DFT results

crystal	symmetry	system	functional	remark	result
cubic iridium (Ir)	Fm-3m, cubic	pure shear stress on the (110) plane in the [001] direction	r2SCAN	past the first instability in r2SCAN	lowest Christoffel eigenvalue ρv² over all propagation directions at 14% shear strain 70.6 GPa; lowest Christoffel eigenvalue ρv² over all propagation directions at 21% shear strain -7.6 GPa
TiN	Fm-3m	under a constant hydrostatic pressure of 4 GPa, in tension along [100], other stresses relaxed, stress and strain counted from the hydrostatic state	r2SCAN	-	effective elastic modulus of the slowest sound wave at tensile strain ε = 7.5% 128.8 GPa